DFT results

With r2SCAN ΔSCF on r2SCAN+rVV10 geometries, we obtain for a C atom (in a molecule with no bond to the surface; bonded to 2 H, C and Si) of intact adsorbed Si(nPr)(OMe)3 on SiO2 (amorphous, 4.1 surface OH per nm²) (adsorbate coverage of 0.69 per nm²) (remark: its lab check passed, but had no case like this; one small patch, and a learned potential made the glass; the surface is metastable, as it has a lower form) a core-level C 1s binding energy (from the vacuum level of the adsorbate-free surface, calibrated to one measured line) of 289.51 eV.